Computed values

Formula; System; Functional; Remark; Nuclear quadrupole coupling constant C_Q of ⁷¹Ga [MHz]
amorphous GaZnO_x (Ga/Zn = 5/1); Ga atom (bonded to 4 O at 1.81 to 1.91 Å), quenched, defect-free, sample ID 7; HSE06 on r²SCAN geometries; "such values missed their lab check; a learned potential made the glass"; -23.9